Simulation summary

| Compound | Space group | Method | Remark | Result |
|---|---|---|---|---|
| MoPd3Rh5 | No. 44 | rev-vdW-DF2 | doubtful: it includes the strain energy of another functional's geometry | enthalpy of mixing ΔH_mix from the I4/mmm end members MoPd8 and MoRh8 40.01 meV atom⁻¹ |
| Zr2IrP | No. 11 | HSE06 | doubtful: it includes the strain energy of another functional's geometry | ΔEf -1.3 eV/atom |
| Rh2ZnSn4 | No. 166 | r2SCAN | - | DOS within ~0.4 eV of EF 0.408 states/eV per atom |
| NbTeSeI2 | No. 12 | MACE-MPA-0+D3(BJ) (machine-learned potential) | without LO-TO splitting | highest Γ-point phonon frequency 275 cm^-1 |